crystal & symmetry & system & theory & result \\
\hline
tetragonal perovskite SrHfO3 & - & scandium substitutional on strontium, substituted fraction x = 1/6 & BEEF-vdW & M_tot per cell 1.001 Bohr magnetons; maximum spin magnetic moment on a single atom 0.750 Bohr magnetons \\
MnCo2Al & Fm-3m & Fe substituting for Al, 1 in 8 & r2SCAN+rVV10 & electronic density of states near the Fermi level (within about 0.4 eV) 0.730 states/eV per atom; spin polarization ratio near the Fermi energy 23.04 %; M_tot per cell 37.66 Bohr magnetons; maximum spin magnetic moment on a single atom 2.967 Bohr magnetons \\